Simulation summary

compound, case, method, O–H bond length for the most positively charged H [angstrom], zero-point energy [kJ mol⁻¹], co-ordination number of the magnesium centre
[Mg(C₂H₆O₇P₂)(H₂O)₄] in aqueous solution, "octahedral, singlet, ligand bound by 2 phosphoryl O, protonated at alcohol O and phosphoryl O ×2; ligand, in any protonation state: 1-hydroxyethane-1,1-diphosphonate", B3LYP-D4/C-PCM with no outer waters, 0.970, 542.2, 6